First-principles data

According to a collision-limit estimate on CCSD(T)//PBE0-D3(BJ), the gas-phase reaction Ge(OH)2 → Ge(OH) + OH (remark: not checked against measurements) has a log10 of an upper bound on the high-pressure rate constant in s⁻¹ (200 °C) of -31.1, a log10 of an upper bound on the high-pressure rate constant in s⁻¹ (300 °C) of -22.6 and a log10 of an upper bound on the high-pressure rate constant in s⁻¹ (400 °C) of -16.6.
According to DD-PBE0 on HSE06 geometries, a substitutional Os impurity at the Ga site in InGaZnO4 (P2/m, monoclinic) (Ga and Zn ordered in rows, charge +3, spin 1, about Cs symmetry, nucleus: O with 1 Ga at 1.93 Å, 1 Os at 2.06 Å and 2 Zn at 2.10 Å, 2.06 Å from the atom with the most spin) has an isotropic ¹⁷O hyperfine coupling a of 3.04 MHz, an axial ¹⁷O hyperfine coupling b (A∥ = a + 2b) of 1.77 MHz and a net spin on the atom (in its Voronoi cell) of 0.034 electrons.
At the PBEsol level, SrTiO3 perovskite with 2 Ta on Ti sites and 1 strontium vacancy per 4 f.u. (lowest-energy configuration found, zero stress, space group C2, pseudocubic axes with a ≤ b ≤ c) (remark: not checked against measurements; omits the quantum motion that keeps real SrTiO3 non-polar; includes local shifts around the defects) shows a mean polar displacement of Ti along a of 0.000 Å, a mean polar displacement of Ti along b of 0.000 Å and a mean polar displacement of Ti along c of 0.041 Å.
According to B2GP-PLYP-D3(BJ)//ωB97X-D3(BJ), dissociative electron ionisation of an isolated SiH2(C2H4) molecule giving neutral SiH(C2H4), H⁺ and 2 outgoing electrons (remark: not checked against measurements) has a thermochemical threshold energy at 0 K of 17.40 eV.
At the transition-state theory with Eckart tunneling on ωB97M-V//ωB97X-D3(BJ) level, the gas-phase reaction Hf(CH3)2Cp2 + Si(OH)(CH3)(OSiH3)2 → Hf(OSi(CH3)(OSiH3)2)(CH3)2Cp + CpH (second reactant: a molecular model of a silanol beside a methyl; surface modeled: a low-k organosilicate) (remark: not checked against measurements; part of the path wasn't followed, so the barrier may be higher) shows a log10 of the rate constant in cm³ molecule⁻¹ s⁻¹ (100 °C, high-pressure limit) of -24.8, a log10 of the rate constant in cm³ molecule⁻¹ s⁻¹ (200 °C, high-pressure limit) of -23.3, a log10 of the rate constant in cm³ molecule⁻¹ s⁻¹ (300 °C, high-pressure limit) of -22.2 and a log10 of the rate constant in cm³ molecule⁻¹ s⁻¹ (400 °C, high-pressure limit) of -21.5.
At the r²SCAN with semicore states level, an O atom (bonded to 3 In and 1 Ga at 1.92 to 2.45 Å) in amorphous In-Ga-Zn oxide (In:Ga:Zn = 2:1:1) (defect-free, quenched sample 3) (remark: such values missed their lab check; a learned potential made the glass) shows a quadrupole coupling C_Q of ¹⁷O of 1.86 MHz.
At the harmonic transition-state theory on optB88-vdW//rev-vdW-DF2 level, the reaction Al(CH3CH(CH2)CH3)2* + TaBr5* → Al(CH3CH(CH2)CH3)2Br* + TaBr4* on Al-terminated Al3Ta(110) (remark: the same calculation in rev-vdW-DF2 missed its lab check on barriers) shows a log10 of the backward rate constant in s⁻¹ (300 °C, per site at unit coverages) of 1.1.
At the HSE06 on r²SCAN geometries level, an In atom (neighbours O at 2.08, 2.16, 2.20, 2.28 and 2.31 Å; nearest metal Ga at 3.01 Å; 2.01 Å from the defect) at an O vacancy (charge +1; the missing O was bonded to 2 In and 2 Ga; nearest metals Ga at 1.9 Å, In at 2.0 Å, In at 2.6 Å, Ga at 2.7 Å and Zn at 3.0 Å) in amorphous In-Ga-Zn oxide (In:Ga:Zn = 2:3:1) (remark: not checked against measurements; a learned potential made the glass; this method's Ga and In couplings were 30 to 70% too small in two measured radicals; the isotropic part lacks core polarization; this form is never the stable one in HSE06) shows an isotropic ¹¹⁵In hyperfine coupling of 1448 MHz, a principal ¹¹⁵In hyperfine value (smallest in size) of 1393 MHz, a principal ¹¹⁵In hyperfine value (middle in size) of 1396 MHz and a principal ¹¹⁵In hyperfine value (largest in size) of 1553 MHz.
According to r²SCAN+rVV10, an m-Hf0.5Zr0.5O2 (110) slab in vacuum (P21/c, 8 cation layers) (Hf and Zr alternating plane by plane, 1 surface O swapped one-for-one for NH on each side of a cell of area 38 Å²) (remark: not checked against measurements; sensitive to the arrangement of H) has a mean cation Bader charge in cation layer 7 (counted from the face with the higher vacuum level) of 2.62 e and a mean cation Bader charge in cation layer 8 (counted from the face with the higher vacuum level) of 2.56 e.
At the B2GP-PLYP-D3(BJ)//ωB97X-D3(BJ) level, the dissociation of IrF2Cl into IrF2 and Cl in the gas phase (remark: not checked against measurements) shows a bond dissociation energy at 0 K of 2.51 eV.
According to transition-state theory on ωB97M-V//r²SCAN+rVV10, H2 adsorbed on methylated amorphous SiO2 (a model of SiOCH), with 2.8 Si-CH3 and 1.4 OH per nm², carrying the product of O-H* + MoOCl4 → O-MoOCl3* + HCl (1.45 nm² cell) (remark: not checked against measurements; one patch of a glass that a learned potential made; the reference surface relaxed to a lower form; the slab may have a lower form) has a log10 of the rate constant of molecular desorption in s⁻¹ (150 °C) of 12.4, a log10 of the rate constant of molecular desorption in s⁻¹ (250 °C) of 12.4, a log10 of the rate constant of molecular desorption in s⁻¹ (350 °C) of 12.4 and a log10 of the rate constant of molecular desorption in s⁻¹ (450 °C) of 12.4.
According to r²SCAN+rVV10, the etch step *Ti + *OH + HCl(g) → *Ti-Cl + H2O(g) (HCl turning OH into H2O, with its Cl going to Ti; once the site has reacted with 1 HCl) on tetragonal SrTiO3(001) (clean, TiO2-terminated) (cell area 1.21 nm²) (remark: not checked against measurements; a barrierless path may exist; the barrier may be largely the molecule's release from another site) has an activation barrier (from the adsorbed state) of 0.41 eV, a transition-state energy (relative to the separated reactants) of -0.51 eV and a reverse barrier (from the adsorbed products) of 0.49 eV.
According to HSE06 on r²SCAN+rVV10 geometries, a freestanding (10-10)-oriented film of wurtzite AlN (P63mc, 3 cation layers thick) (zero adsorbate coverage) (remark: not checked against measurements; it may have no barrier to the lower form; only metastable; the k-mesh can miss a band edge) has an ionisation energy (mean of both faces) of 6.37 eV, an electron affinity (mean of both faces) of 2.54 eV and a calculated band gap (counting any surface states) of 3.8 eV.
According to transition-state theory on optB88-vdW//r²SCAN+rVV10, the reaction HfCl4 → HfCl3* + Cl* at a full inhibitor layer of acetylacetone (enol) (bound by Hacac → C5H7O2* + ½ H2; 2.5 per nm²) on clean (0001) surface of ruthenium (in-plane cell area 1.57 nm², pressure of the gas 10 Pa) (remark: not checked against measurements; the inhibitors move aside, over an unknown barrier; the product can fall back, so it assumes a further step that takes 1 s; with estimated vibrations) has a log10 of the net rate per site in s⁻¹, ignoring competing reactions (150 °C) of -0.9, a log10 of the net rate per site in s⁻¹, ignoring competing reactions (250 °C) of -2.5 and a log10 of the net rate per site in s⁻¹, ignoring competing reactions (350 °C) of -4.2.
At the PBEsol (partly with r²SCAN force constants) + T-matrix and Boltzmann transport level, a substitutional Au impurity at the Al site in alpha-Al2O3 (R-3c, rhombohedral) (charge state -2, off-center Au, free-carrier scattering neglected, defect concentration 1×10²⁰ cm⁻³, directionally averaged) (remark: the same calculation in r2SCAN missed its lab check on dopants that give free carriers; the defect's scattering is probably a little low) shows a lattice thermal conductivity at 200 K of 32.8 W/(m K), a lattice thermal conductivity at 400 K of 17.9 W/(m K) and a lattice thermal conductivity at 600 K of 12.7 W/(m K).
According to LAK on r²SCAN geometries, a hydroxyl's H at interstitial H (charge +1) in amorphous indium gallium zinc oxide with an atomic ratio of In:Ga:Zn = 3:1:2 (remark: such values missed their lab check, which had only other elements; a learned potential made the glass; some sites aren't minima in HSE06; some sites include a lasting rearrangement of the glass) has a size of the quadrupole coupling C_Q of ²H (mean over 22 sites) of 0.240 MHz, a size of the quadrupole coupling C_Q of ²H (lowest of 22 sites) of 0.099 MHz, a size of the quadrupole coupling C_Q of ²H (highest of 22 sites) of 0.306 MHz, a scatter (1σ) of the size of the quadrupole coupling C_Q of ²H (over 22 sites) of 0.051 MHz, a size of the quadrupole coupling C_Q of ²H (mean over the 3 sites where its O is bonded to 2 In) of 0.244 MHz and a size of the quadrupole coupling C_Q of ²H (mean over the 7 sites where its O is bonded to 2 In and 1 Zn) of 0.243 MHz.
At the HSE06 on r²SCAN geometries level, SnO2 (P42/mnm) heavily doped with Pb to 1.7×10²¹ cm⁻³ (6.25% substitution of Sn) (periodically doped with neutral impurities, r2SCAN cell parameters from before doping, excluding SOC) (remark: this method missed its lab check) shows a calculated change in the band gap on doping (between the host-like band edges) of -0.156 eV.
According to DD-RSH-CAM, a substitutional Ru impurity at the Si site in zinc blende Ge0.5Si0.5 (remark: less sure for a partly filled d or f shell; a charge may not be stable) has a transition level above valence band (0/-1) of 0.96 eV and a transition level below conduction band (0/-1) of 0.05 eV.
According to rev-vdW-DF2, SiCl2I2(ads) on TiSi2(021) (C49 structure, Si termination, a < c < b) has a shortest bond from adsorbate I to surface Si of 2.91 Å, a shortest bond from adsorbate I to surface Ti of 2.96 Å, a longest Cl-Si bond length within the adsorbate of 2.08 Å and a longest Si-I bond length within the adsorbate of 2.65 Å.
According to LAK on r²SCAN geometries, an O atom (neighbours Zn at 1.92 Å (which has 4 O), Zn at 1.99 Å (4 O), Zn at 2.01 Å (4 O), In at 2.21 Å (5 O); 2.47 Å from the defect) at interstitial H (charge 0; as H on metal; nearest metals Zn at 1.7 Å, Zn at 1.8 Å, Zn at 2.9 Å, Zn at 3.2 Å and Zn at 3.2 Å) in a-InZnO (In:Zn = 1:5) (remark: a learned potential made the glass; this form is never the stable one in HSE06) has an isotropic ¹⁷O hyperfine coupling of -33.5 MHz, a principal ¹⁷O hyperfine value (smallest in size) of -17.8 MHz, a principal ¹⁷O hyperfine value (middle in size) of -18.1 MHz and a principal ¹⁷O hyperfine value (largest in size) of -64.4 MHz.
According to ωB97X-D3(BJ), gaseous CrCl3⁻ (quintet, anion of: chromium trichloride) has a zero-point energy of 0.081 eV.
According to PBEsol on HSE06 geometries, a substitutional W impurity at the Hf site in monoclinic HfO2 (charge -2, spin 1, about C1 symmetry, nucleus: Hf with 7 O at 2.01 to 2.27 Å, 3.19 Å from the atom with the most spin) (remark: hardly checked against measurements for such a metal; this charge is never the stable one; the isotropic part lacks core polarization) has an isotropic ¹⁷⁷Hf hyperfine coupling a of 13.5 MHz and an axial ¹⁷⁷Hf hyperfine coupling b (A∥ = a + 2b) of 0.34 MHz.
At the PBEsol level, vacancy-compensated Y-doped Hf0.5Zr0.5O2 (monoclinic, P21/c) with 6.25% Y on cation sites and 1.56% vacancies on O sites (Hf15Zr15Y2O63 SQS supercell, one configuration, matched to the polar phase's (001) plane at -2% biaxial strain, own lowest-energy orientation) (remark: not checked against measurements) shows a mean static permittivity (at fixed strain) of 18.1, a static permittivity normal to the film (at fixed strain, with its long axis along the film's normal and its twofold axis in the film's plane) of 15.8, a mean optical permittivity of 5.07, a lowest principal static permittivity (at fixed strain) of 15.5, a middle principal static permittivity (at fixed strain) of 18.9 and a highest principal static permittivity (at fixed strain) of 19.8.
At the transition-state theory on r²SCAN+rVV10 level, MoOF4 adsorbed on a full inhibitor layer of (dimethylamino)trimethylsilane (bound by SiMe3(NMe2) → SiC5H14N* + ½ H2; 2.0 per nm²), less one molecule per cell, on clean (110) surface of tungsten (in-plane cell area 1.48 nm², pressure of the gas 10 Pa) (remark: not checked against measurements; with estimated vibrations) shows a log10 of the equilibrium fractional coverage by the intact molecule, ignoring reactions (400 °C) of 0.0.
According to r²SCAN+rVV10//rev-vdW-DF2, the reaction Ir(Me-amd)* → Ir(CH3NC(CH3)NCH2)* + H* on Al/Ir-terminated IrAl(110) (Me-amd: N,N'-dimethylacetamidinate) (remark: the same calculation in rev-vdW-DF2 missed its lab check) has an activation barrier from the adsorbed reactant of 0.44 eV.
At the PBEsol level, wurtzite AlN doped with 8.33% Gd on the cation sites (Al44Gd4N48 SQS (one configuration), (0001) film strained biaxially by +2%, homogeneous +P to -P or reverse switching through the layered hexagonal structure) shows a spontaneous polarization (half the charge switched along c) of 115.9 μC/cm².
According to a collision-limit estimate on r²SCAN-D4//PBE0-D3(BJ), the gas-phase reaction MoF5(NMe2) → MoF5 + NMe2 (remark: not checked against measurements) has a log10 of an upper bound on the high-pressure rate constant in s⁻¹ (200 °C) of -4.5, a log10 of an upper bound on the high-pressure rate constant in s⁻¹ (300 °C) of -0.2 and a log10 of an upper bound on the high-pressure rate constant in s⁻¹ (400 °C) of 2.8.
According to B2GP-PLYP-D3(BJ)//ωB97X-D3(BJ), the gas-phase ion-pair formation e⁻ + Hf(NMe2)2(NEtMe) → Hf(NMe2)(NEtMe)⁺ (rearranged) + NMe2⁻ + e⁻ (remark: not checked against measurements) has a thermochemical threshold energy at 0 K of 8.85 eV.
At the r²SCAN-D4//ωB97X-D3(BJ) level, gaseous Y(SiH3)Cl2 (name: dichloro(silyl)yttrium) (remark: not checked against measurements) shows a vertical ionization energy of 8.70 eV, an adiabatic ionization energy of 7.93 eV, a vertical electron affinity of 1.54 eV, an adiabatic electron affinity of 1.66 eV and an anion vertical detachment energy of 1.75 eV.
According to PBE0-D3(BJ)//ωB97X-D3(BJ), the gas-phase dissociation SiFBr2I → SiBr2I + F (remark: not checked against measurements) has a bond dissociation energy at 0 K of 6.03 eV.
According to PBE0-D3(BJ)//ωB97X-D3(BJ), the gas-phase dissociation HfH(NMe2)3 → Hf(NMe2)3 + H (remark: not checked against measurements) has a bond dissociation energy at 0 K of 3.41 eV.
At the LDA level, Zn and Si co-doped wurtzite AlN (8.33% and 8.33% of cation sites, respectively) ((0001) film, biaxial strain ε = -3%, one Al40Zn4Si4N48 quasirandom cell, no domain walls) (remark: the same calculation in r2SCAN+rVV10 missed its lab check) shows a piezoelectric constant d33,f of a clamped film (along its normal) of 2.27 pm/V.